First-principles data

* niobium iridium silicide Nb2IrSi2 [P4/mbm, No. 127]: DFT (r2SCAN) CIELAB lightness L* 76, a* coordinate in CIELAB color space 1, b* 0.00, CIELAB chroma 1
* L10 MnGa [P4/mmm, No. 123]: DFT (r2SCAN) CIELAB lightness L* 74, a* coordinate in CIELAB color space 2, b* 0.00, CIELAB chroma 2
* ordered LiMg0.25Cd0.75 [P-4m2, No. 115]: DFT (r2SCAN) CIELAB lightness L* 84, a* coordinate in CIELAB color space 21, b* 26, CIELAB chroma 33
* Ta6Nb5Rh [Immm]: DFT (r2SCAN) CIELAB lightness L* 81, a* coordinate in CIELAB color space 2, b* 4, CIELAB chroma 5
* Ca-Mg-Zn compound CaMgZn [Cmcm, No. 63]: DFT (r2SCAN) CIELAB lightness L* 90, a* coordinate in CIELAB color space -2, b* 4, CIELAB chroma 5
* scandium platinum silicide Sc2PtSi [P21/m, No. 11]: DFT (r2SCAN) CIELAB lightness L* 78, a* coordinate in CIELAB color space -2, b* 9, CIELAB chroma 10
* tungsten cobalt boride W2Co21B6 [Fm-3m, No. 225]: DFT (r2SCAN) CIELAB lightness L* 80, a* coordinate in CIELAB color space 1, b* 3, CIELAB chroma 3
* Rh-Ir-Ga compound RhIrGa2 [P4/mmm, No. 123]: DFT (r2SCAN) CIELAB lightness L* 74, a* coordinate in CIELAB color space 0.00, b* -1, CIELAB chroma 1
* neodymium palladium scandium telluride NdPdScTe3 [P21/m, No. 11]: r²SCAN+rVV10 CIELAB lightness L* 72, a* coordinate in CIELAB color space 0.00, b* 3, CIELAB chroma 3
* hafnium indium tin carbide Hf4InSnC2 [P-6m2, No. 187]: DFT (r2SCAN) CIELAB lightness L* 75, a* coordinate in CIELAB color space 2, b* 1, CIELAB chroma 2
* Sc-Zr-Ag compound ScZrAg6 [Pmm2, No. 25]: DFT (r2SCAN) CIELAB lightness L* 77, a* coordinate in CIELAB color space 2, b* 9, CIELAB chroma 9
* Ni-Pt compound Ni4Pt3 [Immm, No. 71]: DFT (r2SCAN) CIELAB lightness L* 87, a* coordinate in CIELAB color space 0.00, b* 4, CIELAB chroma 4
* Sc3AsS2 [P-3m1, No. 164]: DFT (r2SCAN) CIELAB lightness L* 57, a* coordinate in CIELAB color space -8, b* -3, CIELAB chroma 8
* niobium manganese boride NbMnB [P-62m, No. 189]: DFT (r2SCAN) CIELAB lightness L* 80, a* coordinate in CIELAB color space 5, b* -1, CIELAB chroma 6
* copper gold silicide Cu6AuSi2 [C2/m, No. 12]: DFT (r2SCAN) CIELAB lightness L* 78, a* coordinate in CIELAB color space 1, b* 0.00, CIELAB chroma 1
* Rh-Cu compound Rh4Cu3 [I4/mmm, No. 139]: DFT (r2SCAN) CIELAB lightness L* 88, a* coordinate in CIELAB color space 0.00, b* 2, CIELAB chroma 2